Simulation summary

1. Al4 Nb1 Ni3 Ru2 in P4mm: GGA-PBEsol R(589 nm) 49.64 %, index of refraction n for 589 nm light 2.995, extinction coefficient at 589 nm 2.798, index of refraction n for 193 nm light 1.619, extinction coefficient at 193 nm 2.177
2. Co3 Ir2 Rh1 in Pmm2: GGA-PBEsol R(589 nm) 74.50 %, index of refraction n for 589 nm light 2.880, extinction coefficient at 589 nm 5.489, index of refraction n for 193 nm light 1.052, extinction coefficient at 193 nm 1.947
3. monoclinic CaGe2O5, pressurized to 16 GPa: Hartree-Fock R(589 nm) 4.332 %, index of refraction n for 589 nm light 1.526, extinction coefficient at 589 nm 0.000, index of refraction n for 193 nm light 1.558, extinction coefficient at 193 nm 0.000
4. HP-clinoenstatite MgSiO3, (100) plane strained biaxially by +2%: revTPSS R(589 nm) 6.907 %, index of refraction n for 589 nm light 1.713, extinction coefficient at 589 nm 0.000, index of refraction n for 193 nm light 1.968, extinction coefficient at 193 nm 0.152; vs measured: unstrained MgSiO3 (phase not stated): refractive index = 1.65 (at 589 nm)
5. Si2 W1 in Pnma: r²SCAN R(589 nm) 43.13 %, index of refraction n for 589 nm light 4.648, extinction coefficient at 589 nm 0.889, index of refraction n for 193 nm light 2.915, extinction coefficient at 193 nm 3.628; vs measured: Si2 W1 (C11b, I4/mmm): refractive index = 1.159 (single crystal, at 193.7 nm, in the basal plane, reflectivity and ellipsometry)
6. Ge2 Nb3 Si1 Ti3 in P-62m: GGA-PBEsol R(589 nm) 58.31 %, index of refraction n for 589 nm light 2.750, extinction coefficient at 589 nm 3.510, index of refraction n for 193 nm light 1.675, extinction coefficient at 193 nm 2.143
7. Ge1 Ni1 V1 in P-6m2, [0001], [1-100] shear strain component = +3%: GGA-PBEsol R(589 nm) 48.52 %, index of refraction n for 589 nm light 3.656, extinction coefficient at 589 nm 2.593, index of refraction n for 193 nm light 2.023, extinction coefficient at 193 nm 2.456
8. S1 Se4 Sn5 in C2/m, pressurized to 1.5 GPa: TASK R(589 nm) 55.02 %, index of refraction n for 589 nm light 5.143, extinction coefficient at 589 nm 2.829, index of refraction n for 193 nm light 0.889, extinction coefficient at 193 nm 1.849
9. Cu2 O4 Pd1 Pt1 in P2/m, -1% [001] uniaxial strain: GGA-PBEsol R(589 nm) 65.46 %, index of refraction n for 589 nm light 1.207, extinction coefficient at 589 nm 3.018, index of refraction n for 193 nm light 1.021, extinction coefficient at 193 nm 1.220
10. InSn2TaO6 in Fm-3m: HSE06+BSE R(589 nm) 23.40 %, index of refraction n for 589 nm light 2.874
11. Ga1 In5 P3 Sb3 in P3m1: r²SCAN R(589 nm) 38.07 %, index of refraction n for 589 nm light 3.968, extinction coefficient at 589 nm 0.973, index of refraction n for 193 nm light 1.024, extinction coefficient at 193 nm 2.332
12. Mn1 Ti1 W2 in P4/nmm, (001) plane strained biaxially by -1.2%: r²SCAN R(589 nm) 55.83 %, index of refraction n for 589 nm light 4.086, extinction coefficient at 589 nm 3.337, index of refraction n for 193 nm light 1.343, extinction coefficient at 193 nm 3.140
13. Ba1 Co4 P8 Sr1 in P4/mmm, ε_biax = +3% in the (001) plane, all other strains zero: GGA-PBEsol R(589 nm) 44.38 %, index of refraction n for 589 nm light 3.101, extinction coefficient at 589 nm 2.342, index of refraction n for 193 nm light 1.975, extinction coefficient at 193 nm 1.970
14. In1 Sb1 in Cmcm, pressurized to 4 GPa: r²SCAN R(589 nm) 71.75 %, index of refraction n for 589 nm light 3.903, extinction coefficient at 589 nm 5.589, index of refraction n for 193 nm light 0.715, extinction coefficient at 193 nm 2.254; vs measured: In1 Sb1 (zincblende, F-43m) at ambient pressure: refractive index = 4 (infrared)
15. Ag1 Cd2 Ga1 O4 in Fmm2: GGA-PBEsol R(589 nm) 14.80 %, index of refraction n for 589 nm light 2.103, extinction coefficient at 589 nm 0.495, index of refraction n for 193 nm light 1.974, extinction coefficient at 193 nm 0.784
16. Sc2MnTeO8 in Cmmm, no spin: r²SCAN (remark: doubtful: two programs disagree under PBEsol) R(589 nm) 30.07 %, index of refraction n for 589 nm light 3.072, extinction coefficient at 589 nm 0.995, index of refraction n for 193 nm light 2.362
17. Hf1 Nb1 Pt1 S6 in P3m1: r2SCAN+D3(BJ) R(589 nm) 36.28 %, index of refraction n for 589 nm light 3.724, extinction coefficient at 589 nm 1.030, index of refraction n for 193 nm light 2.213, extinction coefficient at 193 nm 1.806
18. MnP-type MoAs in Pnma: GGA-PBEsol R(589 nm) 44.71 %, index of refraction n for 589 nm light 3.521, index of refraction n for 193 nm light 2.062, extinction coefficient at 193 nm 2.745
19. Cu2 Hg1 S1 Se3 Sn1 in Cm: GGA-PBEsol R(589 nm) 30.68 %, index of refraction n for 589 nm light 2.951, extinction coefficient at 589 nm 1.190, index of refraction n for 193 nm light 1.894, extinction coefficient at 193 nm 1.891
20. SrO2 in Pnma, -1.6% biaxial strain in the (001) plane: HSE R(589 nm) 6.363 %, index of refraction n for 589 nm light 1.675, extinction coefficient at 589 nm 0.000, index of refraction n for 193 nm light 1.839, extinction coefficient at 193 nm 0.156
21. pyrite-type ZnO2, +3% [110] uniaxial strain: TASK R(589 nm) 8.670 %, index of refraction n for 589 nm light 1.835, extinction coefficient at 589 nm 0.000, index of refraction n for 193 nm light 1.941, extinction coefficient at 193 nm 0.134
22. C1 N1 Nb1 Zr1 in Pmma, (001) plane strained biaxially by -0.5%: r²SCAN R(589 nm) 43.02 %, index of refraction n for 589 nm light 2.381, extinction coefficient at 589 nm 2.299, index of refraction n for 193 nm light 2.384, extinction coefficient at 193 nm 2.281
23. NaCl-type HgO, relaxed from I4/mmm: GGA-PBEsol R(589 nm) 30.54 %, index of refraction n for 589 nm light 2.907, extinction coefficient at 589 nm 1.215, extinction coefficient at 193 nm 1.567; vs measured: HgO (montroydite, Pnma): refractive index = 2.5 (at 589 nm)
24. Co1 Ni1 Sc2 Zn2 in C2/m: GGA-PBEsol R(589 nm) 58.97 %, index of refraction n for 589 nm light 2.871, extinction coefficient at 589 nm 3.607, index of refraction n for 193 nm light 1.354, extinction coefficient at 193 nm 1.747
25. Fe1 I1 K1 O6 in P312, pressurized to 5 GPa: HSE R(589 nm) 11.41 %, index of refraction n for 589 nm light 2.020, extinction coefficient at 589 nm 0.000, index of refraction n for 193 nm light 2.037, extinction coefficient at 193 nm 0.679
26. Au1 In2 Mg2 Pd1 Zr2 in P-4m2: SCAN+rVV10 R(589 nm) 43.88 %, index of refraction n for 589 nm light 2.699, extinction coefficient at 589 nm 2.357, index of refraction n for 193 nm light 1.595, extinction coefficient at 193 nm 2.329
27. CrB-type NbB in Cmcm, +0.75% biaxial strain in the (001) plane: GGA-PBEsol R(589 nm) 52.63 %, index of refraction n for 589 nm light 3.216, extinction coefficient at 589 nm 3.063, index of refraction n for 193 nm light 2.010, extinction coefficient at 193 nm 2.453
28. InB3NP3 in Pm, at 3 GPa: GGA-PBEsol R(589 nm) 38.00 %, index of refraction n for 193 nm light 1.583, extinction coefficient at 193 nm 2.287
29. Ba1 O4 Ru1 in I41/amd: r2SCANh R(589 nm) 13.91 %, index of refraction n for 589 nm light 2.189, extinction coefficient at 589 nm 0.001, index of refraction n for 193 nm light 1.935, extinction coefficient at 193 nm 1.106
30. Ir1 Mg3 O6 in R-3, (0001) plane strained biaxially by +2%: revTPSS R(589 nm) 31.82 %, index of refraction n for 589 nm light 1.405, extinction coefficient at 589 nm 1.568, index of refraction n for 193 nm light 1.834, extinction coefficient at 193 nm 1.351
31. Po1 S2 Sn6 Te3 in C2/m, uniaxial strain ∥ [010]: +2.25%, transverse dimensions constant: GGA-PBEsol R(589 nm) 72.45 %, index of refraction n for 589 nm light 3.555, extinction coefficient at 589 nm 5.556, index of refraction n for 193 nm light 1.288, extinction coefficient at 193 nm 1.891
32. AuCu5P in P4/mmm: r²SCAN R(589 nm) 63.71 %, index of refraction n for 589 nm light 1.939, extinction coefficient at 589 nm 3.568, extinction coefficient at 193 nm 1.636